compound & symmetry & system & method & remark & result \\
\hline
V$_{4}$W$_{3}$Mn & P4/mmm, No. 123 & (110) face, 6.4-Å-thick slab & hybrid DFT (HSE06) & - & density of states within about 0.2 eV of the Fermi level 0.802 states/eV per atom \\
Sc2TiRh3 & P4/mmm & (101) surface, 11.9 Å film & DFT (r2SCAN) & - & density of states within about 0.2 eV of the Fermi level 0.673 states/eV per atom \\
Fe$_{4}$Co$_{3}$NiB$_{4}$ & Amm2, No. 38 & Mo substituting for Fe (MoFe) (site 2 of 3), sublattice concentration 1/12 & PBEsol+DMFT & - & largest lasting moment of a d shell in the paramagnet 1.034 μB; largest instantaneous moment of a d shell 1.985 μB \\
LaAuS$_{2}$ & Pmma, No. 51 & (001) face, 5.8-Å-thick slab & HISS & doubtful: it includes the strain energy of another functional's geometry & surface energy 0.3 J/m² \\
Pb$_{8}$Te & I4/mmm, No. 139 & (001) face, 5.0-Å-thick slab & r2SCAN+SOC & - & work function 3.8 eV \\
YAlSi & I4$_{1}$md, No. 109 & neutral Ar interstitial defect (Ar$_\text{i}$), 30-atom simulation cell & r2SCAN+D3(BJ) & - & density of states within about 0.4 eV of the Fermi level 0.309 states/eV per atom \\
La$_{2}$Ru$_{2}$Ga & C2/c, No. 15 & - & DFT-PBEsol & - & transverse speed of sound in a polycrystal 1.661 km/s; elastic Debye temperature 202.2 K \\
Mg$_{2}$GeSiN$_{4}$ & Pmn2$_{1}$, No. 31 & Fe substituting for Si (FeSi), sublattice concentration 1/4 & DFT (r2SCAN) & - & lattice constant a 6.212 Å; lattice constant b 5.733 Å; lattice constant c 5.065 Å; mean distance from the doped site to its 4 nearest neighbours 1.885 Å; change in volume per atom 1.429 % \\